compound & symmetry & theory & L* value & a* value & CIELAB b* (+ yellow, − blue) & CIELAB chroma \\
\hline
full-Heusler Co2CrGe & - & r2SCAN & 76 & -1 & -4 & 4 \\
Sc2Pd5Al & Pbam & r2SCAN & 78 & 1 & -1 & 1 \\